DFT results

With r²SCAN, we obtain for a neutral Ti vacancy (6-fold site) in BaTi2AlO6 in Cm (30-atom cell) (remark: doubtful: the cell, or its vacuum, may be too small for this result) an average outward movement of the atoms coordinating the defect site of 0.279 Å.
With r²SCAN, we obtain for a neutral Al vacancy in Ni3Al in P63/mmc (24-atom cell) an average outward movement of the atoms coordinating the defect site of -0.035 Å and a maximum host-atom displacement of 0.038 Å.